{"compound": "tantalum oxide phosphate", "space_group": "P4/n", "system": "electron transport", "method": "HSE06 with spin–orbit coupling", "Seebeck coefficient (1e+18 cm⁻³ doping, 300 K) [μV/K]": -631, "Seebeck coefficient (1e+19 cm⁻³ doping, 300 K) [μV/K]": -434, "Seebeck coefficient (1e+20 cm⁻³ doping, 300 K) [μV/K]": -251, "Seebeck coefficient (1e+21 cm⁻³ doping, 300 K) [μV/K]": -124}